## (010) orthorhombic NiMnGe surface, film 5.4 angstroms in thickness
r2SCAN results
surface energy: 1.7 J/m2

## (110) intermetallic MgSc3Ir2 surface (P4/mmm, tetragonal), film 6.6 angstroms in thickness
r2SCAN results
surface energy: 1.5 J/m2

## (001) B1 neptunium antimonide surface, film 9.2 angstroms in thickness
PBEsol+D3(BJ)-ATM results
remark: doubtful: it includes the strain energy of another functional's geometry
surface energy: 1.3 J/m2

## (100) intermetallic CaZn3Al surface (I4mm, tetragonal), film 4.2 angstroms in thickness
PBEsol results
surface energy: 1.0 J/m2

## LaNi2BiSb (lanthanum nickel bismuth antimonide) (P4/nmm, tetragonal), (100) facet, film 6.8 angstroms in thickness
MS-PBEl results
remark: doubtful: it includes the strain energy of another functional's geometry
surface energy: 0.9 J/m2

## Pd2Au2Al (I4/mmm), (101) surface, 8.6 Å film
HISS results
remark: doubtful: it includes the strain energy of another functional's geometry
surface energy: 1.5 J/m2

## (100) dicalcium plumbide surface (Pnma, orthorhombic), film 11.0 angstroms in thickness
r2SCAN results
remark: doubtful: it includes the strain energy of another functional's geometry
surface energy: 0.6 J/m2

## (110) La2AsTe surface (P4/mmm, tetragonal), film 9.4 angstroms in thickness
r2SCAN results
surface energy: 0.5 J/m2

## LaZrTe3 (lanthanum zirconium telluride) (C2/m, monoclinic), (001) facet, film 9.4 angstroms in thickness
r2SCAN+SOC results
remark: doubtful: it includes the strain energy of another functional's geometry
surface energy: 0.3 J/m2

## (010) ordered Cd0.5Zn0.5O surface (Cmc2_1, orthorhombic), film 12.6 angstroms in thickness
r2SCAN results
surface energy: 1.3 J/m2

## (111) intermetallic Ir3Rh surface (Pm-3m, cubic), film 17.6 angstroms in thickness
PET-MAD-S 1.6 (machine-learned potential) results
surface energy: 2.4 J/m2

## (010) Hg3SeTe2 surface (Imm2, orthorhombic), film 6.8 angstroms in thickness
PET-OMAD-S (machine-learned potential) results
surface energy: 0.2 J/m2